With r2SCAN meta-GGA, we obtain for tetragonal EuPdCuP2 (space group I-4m2) a volume magnetization μ0M of 0.96 T and a spin polarization ratio at the Fermi level of 47 %.